DFT results

According to PBEsol (partly with r2SCAN force constants) + T-matrix and Boltzmann transport, B_Hf in monoclinic HfO2 (space group P21/c, monoclinic) (charge -1, B relaxed off the site, like an interstitial beside a vacancy, no free-carrier scattering, 1e20 defects/cm³, averaged over directions) (remark: the same calculation in r2SCAN missed its lab check on dopants that give free carriers; the defect's scattering is probably a little low; the host's anharmonic force constants fit less well than usual) has a lattice thermal conductivity (T = 300 K, boundary mean free path Λb = 20 nm) of 4.38 W/(m·K), a lattice thermal conductivity (T = 300 K, boundary mean free path Λb = 100 nm) of 6.37 W/(m·K) and a lattice thermal conductivity (T = 300 K, boundary mean free path Λb = 1000 nm) of 8.66 W/(m·K).